Calculated properties

| formula | space group | case | method | calculated highest occupied to lowest unoccupied eigenvalue gap [eV] | cell spin magnetic moment [μB] | largest single-site spin moment (m_max) [μB] |
|---|---|---|---|---|---|---|
| CdC4N2H4Cl2 | C2/m | Te substituting for Cl, 1 in 4 | DFT-HSE06 | 1.336 | 1 | 0.613 |